Simulation summary

| Crystal | Space group | Case | Method | Remark | Isotropic hfcc a(³¹P) [MHz] | Anisotropic part of the ³¹P hyperfine tensor, (A∥ − a_iso)/2 [MHz] |
|---|---|---|---|---|---|---|
| zircon-type HfSiO4 | - | P_Si, charge 0, spin 1/2, about C2 symmetry, nucleus: P with 4 O at 1.60 to 1.68 Å, part of the defect and with the most spin | r2SCAN on HSE06 geometries | this charge is never the stable one; the isotropic part lacks core polarization | 2937 | 127 |
| beta-Si3N4 | P63/m, no. 176 | P_Si–P_Si, charge -1, spin 1/2, about C1 symmetry, nucleus: P with 4 N at 1.54 to 1.70 Å, part of the defect, 4.57 Å from the atom with the most spin | PBEsol on HSE06 geometries | this charge is never the stable one; the isotropic part lacks core polarization; in a test radical the isotropic part was over 25% off the all-electron value | -0.32 | 0.26 |
| monoclinic HfO2 | P21/c | P on Hf's site, charge 0, spin 1/2, about C1 symmetry, nucleus: P with 3 O at 1.57 to 1.59 Å, part of the defect and with the most spin | DD-PBE0 on HSE06 geometries | this charge is never the stable one; the isotropic part lacks core polarization | 3370 | 189 |
| wurtzite GaN | P63mc | P on N's site next to interstitial H, charge 0, spin 1/2, about Cs symmetry, nucleus: P with 1 H at 1.69 Å and 4 Ga at 2.22 to 2.27 Å, part of the defect, 1.69 Å from the atom with the most spin | DD-PBE0 on HSE06 geometries | this charge is never the stable one; the isotropic part lacks core polarization | 290 | 29.7 |
| cubic InP | F-43m, no. 216 | V_In–V_P, charge -1, spin 1/2, about C3v symmetry, nucleus: P with 4 In at 2.53 to 2.61 Å, 2.53 Å from the atom with the most spin, mean of 6 alike | PBEsol on HSE06 geometries | this charge is never the stable one; the isotropic part lacks core polarization; in a test radical the isotropic part was over 25% off the all-electron value | 10.1 | 5.99 |
| zinc-blende SiGe | F-43m, no. 216 | P_Si–H_i, an ordered alloy, charge +1, spin 1/2, about C3v symmetry, nucleus: P with 1 H at 1.50 Å and 3 Ge at 2.37 to 2.38 Å, part of the defect, 3.35 Å from the atom with the most spin | r2SCAN on HSE06 geometries | this charge is never the stable one; the isotropic part lacks core polarization | 419 | 79.1 |
| 3C-GaP | - | V_P, charge -2, spin 1/2, about C2 symmetry, nucleus: P with 4 Ga at 2.34 to 2.39 Å, 4.49 Å from the atom with the most spin, mean of 2 alike | DD-PBE0 on HSE06 geometries | this charge is never the stable one; the isotropic part lacks core polarization | 64.1 | 7.89 |
| alpha-quartz SiO2 | - | P_Si–V_Si, charge 0, spin 1/2, about C1 symmetry, nucleus: P with 4 O at 1.45 to 1.58 Å, part of the defect, 3.87 Å from the atom with the most spin | HSE06 hybrid DFT | the isotropic part lacks core polarization | -0.14 | 0.54 |
| 4H-SiC | - | P_Si–H_i, 4H polytype, charge +1, spin 1/2, on the hexagonal site of Si, about C3v symmetry, nucleus: P with 1 H at 1.75 Å and 3 C at 1.77 Å, part of the defect and with the most spin | HSE06 hybrid DFT | this charge is never the stable one; the isotropic part lacks core polarization | 442 | 196 |
| β-Ga2O3 | C2/m, no. 12 | P_O, charge +2, spin 1/2, on the O site with 3 Ga at a mean 1.91 Å, about C1 symmetry, nucleus: P with 1 O at 1.64 Å and 2 Ga at 2.24 to 2.38 Å, part of the defect and with the most spin | PBEsol on HSE06 geometries | this charge is never the stable one; the isotropic part lacks core polarization; in a test radical the isotropic part was over 25% off the all-electron value | 158 | 218 |